Computed values

At the r²SCAN level, an extra Co atom in amorphous ZrSiO4 (charge +3, mean over cells' lowest sites) (remark: this method missed its lab check; a learned potential made the glass) shows a NN distance around Co of 1.75 Å.